tetragonal Fe2Al3(001) [I4/mmm], 7.1 Å film
functional: DFT-PBEsol
work function: 3.28 eV

tetragonal ScAg2Zn(110) [P4mm], 11.7 Å film
functional: r2SCAN+D3(BJ)
work function: 3.99 eV